Simulation summary

| Crystal | Symmetry | Theory | Remark | Result |
|---|---|---|---|---|
| PdAg4Cd2In | R-3m, rhombohedral | MACE-MPA-0 (machine-learned potential) | - | elastic constant C11 120.3 GPa; elastic constant C12 66.47 GPa; elastic constant C13 46.21 GPa; elastic constant C33 124.5 GPa; elastic constant C44 14.27 GPa |
| CoCuAl6 | P-6m2, hexagonal | PET-OMat-S (machine-learned potential) | - | elastic constant C11 131.9 GPa; elastic constant C12 142.3 GPa; elastic constant C13 53.80 GPa; elastic constant C33 183.9 GPa; elastic constant C44 25.79 GPa |
| cuprite-type silver(I) oxide | - | PET-OMAD-S (machine-learned potential) | - | elastic constant C11 79.57 GPa; elastic constant C12 86.67 GPa; elastic constant C44 -2.71 GPa |
| CoNi2Fe2 | I4/mmm | MACE-MPA-0 (machine-learned potential) | - | elastic constant C11 189.8 GPa; elastic constant C12 190.8 GPa; elastic constant C13 164.1 GPa; elastic constant C33 239.1 GPa; elastic constant C44 121.7 GPa |
| zinc-blende lead(II) sulfide | - | LDA | doubtful: the cell is unstable against strain in DFT | elastic constant C11 42.81 GPa; elastic constant C12 41.64 GPa; elastic constant C44 -10.16 GPa |
| Pb2Ru2O5 | P4/mmm | MACE-MPA-0 (machine-learned potential) | - | elastic constant C11 240.6 GPa; elastic constant C12 131.6 GPa; elastic constant C13 113.2 GPa; elastic constant C33 149.4 GPa; elastic constant C44 -18.62 GPa |
| RuNiSi4 | R-3m | SevenNet-l3i5 (machine-learned potential) | - | elastic constant C11 161.4 GPa; elastic constant C12 144.7 GPa; elastic constant C13 134.9 GPa; elastic constant C33 173.0 GPa; elastic constant C44 8.70 GPa |
| Al4C2Ge | R3m, rhombohedral | PET-MAD-S 1.6 (machine-learned potential) | - | elastic constant C11 191.3 GPa; elastic constant C12 71.86 GPa; elastic constant C13 60.00 GPa; elastic constant C33 168.1 GPa; elastic constant C44 -10.17 GPa |
| bcc nickel | - | GGA-PBE | doubtful: the cell is unstable against strain in DFT | elastic constant C11 137.9 GPa; elastic constant C12 218.3 GPa; elastic constant C44 153.9 GPa |
| ScBN2 | P3m1, trigonal | GGA-PBE | doubtful: the cell is unstable against strain in DFT | elastic constant C11 -16730 GPa; elastic constant C12 17020 GPa; elastic constant C13 140.1 GPa; elastic constant C33 392.4 GPa; elastic constant C44 -1644 GPa |
| MgPbZn2Te4 | P-4m2, tetragonal | GGA-PBE | doubtful: the cell is unstable against strain in DFT | elastic constant C11 52.00 GPa; elastic constant C12 17.85 GPa; elastic constant C13 30.09 GPa; elastic constant C33 53.83 GPa; elastic constant C44 -75.13 GPa |
| Hf3Nb3CN5 | P4mm, tetragonal | PET-OMat-S (machine-learned potential) | - | elastic constant C11 445.1 GPa; elastic constant C12 238.9 GPa; elastic constant C13 135.6 GPa; elastic constant C33 500.0 GPa; elastic constant C44 -10.93 GPa |